Calculated properties

At the PBE0-D3(BJ)//ωB97X-D3(BJ) level, electron-impact polar dissociation of Co(OH) gas to OH⁻ + Co⁺ (remark: not checked against measurements) shows a thermodynamic threshold (T = 0 K) of 9.50 eV. At the r2SCAN level, a Zn atom (bonded to 5 O; 2.56 Å from the defect) at interstitial H (charge +1; as a hydroxyl; nearest metals Zn at 2.3 Å, In at 2.5 Å, Zn at 2.6 Å, Ga at 2.6 Å and Zn at 2.8 Å) in a-InGaZnO4 (remark: such values missed their lab check; a learned potential made the glass) shows a ⁶⁷Zn quadrupolar coupling constant C_Q of -12.7 MHz and a η_Q of 0.72. According to r2SCAN+rVV10, Au cluster with 2 atoms on Pt(111) (putative global minimum, unreacted with the surface) (remark: this method missed its lab check; the program warned about an electronic state) has a binding energy per atom relative to isolated adatoms (positive = bound) of 0.08 eV, a reaction energy for cluster(N) → cluster(N−1) + isolated adatom, all adsorbed of 0.17 eV, a formation energy per atom relative to the bulk metal of 0.38 eV and a mean adsorption energy per atom relative to free atoms (positive = exothermic) of 3.44 eV. According to r2SCAN+rVV10, the reaction Ta(NMe2)5 → Ta(NMe2)4* + NMe2* (with further changes of bonds; Ta(NMe2)5 = pentakis(dimethylamido)tantalum) on Cu2O(100) with bridging OH at an areal density of 5.6/nm², standing in for copper's native oxide (surface cell area 1.43 nm²) (remark: the saddle may be that of another motion) has a q_B(reacting Cu, TS) from Bader charge analysis of 0.53 e, a q_B(reacting O, TS) from Bader charge analysis of -1.25 e, a q_B(reacting Ta, TS) from Bader charge analysis of 2.69 e and a q_B(reacting N, TS) from Bader charge analysis of -1.12 e. According to transition-state theory on rev-vdW-DF2//r2SCAN+rVV10, the reaction Ru(chd)(CO)3 → Ru(chd)(CO)2* + CO (Ru(chd)(CO)3 = tricarbonyl(1,3-cyclohexadiene)ruthenium) on (0001) surface of β-Si3N4 with 6.0 OH and 6.0 NH groups per square nanometre (1.50 nm² surface unit cell, gas-phase pressure of 10 Pa) (remark: this method missed its lab check on sticking probabilities; the slab has a lower form) has a log10 of the net rate per site in s⁻¹ at 150 °C, ignoring competing reactions of -13.6, a log10 of the net rate per site in s⁻¹ at 250 °C, ignoring competing reactions of -11.2, a log10 of the net rate per site in s⁻¹ at 350 °C, ignoring competing reactions of -9.5 and a log10 of the net rate per site in s⁻¹ at 450 °C, ignoring competing reactions of -8.3. At the RPBE-D3//r2SCAN+rVV10 level, N2O adsorbed on bare Ge(100), with buckled dimers (p(2×2)) (coverage 0.78 per nm², intact) (remark: the same calculation in r2SCAN+rVV10 missed its lab check; at best metastable, as a reacted form is lower in r2SCAN+rVV10) shows a binding energy to the surface (negative if bound) of -0.21 eV. According to r2SCAN+rVV10 with spin–orbit coupling, Au substitutional at the Mo site of freestanding single-layer 2H-MoTe2 (remark: such values missed their lab check) has a (0/−1) defect level above the top of the valence band of 0.72 eV, a (0/−1) defect level below the bottom of the conduction band of 0.31 eV, a defect level ε(0/-1) with respect to the vacuum level of -4.22 eV, a (−1/−2) defect level above the top of the valence band of 1.35 eV, a (−1/−2) defect level below the bottom of the conduction band of -0.32 eV and a defect level ε(-1/-2) with respect to the vacuum level of -3.59 eV. According to HSE06, a Li–C defect pair (Li_i–C_O) in β-Ga2O3 (C2/m) (energetically preferred configuration in each charge state) (remark: not checked against measurements) has a defect relaxation volume in charge state +1 at E_F = E_VBM of 10.6 Å^3, a relaxation volume in charge state +1 with the Fermi level at the conduction band minimum of 18.1 Å^3, a linear strain dependence of the formation energy under in-plane biaxial tension on (001), defect charge +1, Fermi level pinned at the valence band edge of -362 meV/% and a formation energy strain slope, uniaxial tension ∥ [100], q = +1, E_F − E_VBM = 0 of -174 meV/%. At the r2SCAN ΔSCF on HSE06 geometries level, an N atom (bonded to 3 Si at 1.70 to 1.72 Å; 4.7 Å from the defect's centre; 3.7 Å into the amorphous Si4O5N2 from the interface) at interstitial H (charge -1; 4.2 Å into the amorphous Si4O5N2 from the interface) in a stack of Si4O5N2/Si(001) (remark: atoms' shifts narrowly missed their lab check; one small model of the interface) shows a N 1s BE shift (reference: mean peak position inside the amorphous Si4O5N2, defect absent) of -0.32 eV. According to optB88-vdW//rev-vdW-DF2, C2H5 adsorbed on Si-terminated Mo5Si3(110) (remark: the same calculation in rev-vdW-DF2 missed its lab check) has a formation energy referenced to gas-phase CH4 and H2 of 0.69 eV. According to r2SCAN, the nitrogen-on-oxygen substitutional defect in amorphous indium-gallium-zinc oxide (In:Ga:Zn molar ratio of 5:1:6) (oxygen position formerly bound to four zinc atoms at 1.91, 1.93, 1.94 and 1.98 Å, Fermi level at the bottom of the conduction band, relative to half a molecule each of N2 and O2) (remark: a learned potential made the glass; not checked against measurements, and a related check on crystals missed; a single hole may be bound too weakly; one site in one model) has a formation energy in charge state 0 of 4.76 eV. According to ωB97X-D3(BJ), gaseous C2H5⁺ (singlet, cation of: ethyl radical) has a zero-point energy E_ZP of 1.660 eV, a harmonic frequency of the softest vibrational mode of 618 1/cm and a highest ν_harm of 3267 1/cm.